Computed values

According to HSE03, Al1 Fe1 H6 (R-3, No. 148) (remark: doubtful) has a theoretical VBM–CBM gap of 2.13 eV.

At the r2SCAN level, Nb1 Rb1 Se4 Tl2 (I-42m, No. 121) shows a lowest optical phonon frequency at Γ (imaginary shown as negative) of 25.83 1/cm.